DFT results

compound	space group	case	functional	result
CuPt-ordered In2PAs	R3m	+2% biaxial strain in the (0001) plane, other dimensions held	PBEsol	mean distance to the nearest neighbour 2.595 Å; shortest distance from In to its first shell of neighbours 2.565 Å; longest distance from In to its first shell of neighbours 2.650 Å
MnPdAgIn	F-43m	-	MACE-MPA-0 (machine-learned potential)	formation energy -0.16 eV per atom